Computed values

At the HSE06 + spin-orbit coupling level, the junction between InₓGa₁₋ₓP (x = 0.3125) and CdₓMg₁₋ₓS (x = 0.0625), pseudomorphic on Ge(110) shows a ΔEv (first layer relative to the second layer) of 2.06 eV, a calculated bandgap of the first layer of 1.93 eV and a calculated bandgap of the second layer of 4.26 eV. According to r2SCAN+rVV10, P63/mmc Ta2AlC(0001) on P63mc AlN(0001)A has a shortest interfacial contact distance of 2.07 Å and a dipole potential step across the interface of 0.0916 eV.